DFT results

| crystal | symmetry | method | result |
|---|---|---|---|
| CrCo3Te4Br4 | P1, No. 1 | rVV10 | magnetization M 0.2 μ_B/atom |
| Sn4Cd2Te3S3 | Amm2, No. 38 | DFT-LDA | E_form -0.4 eV/atom |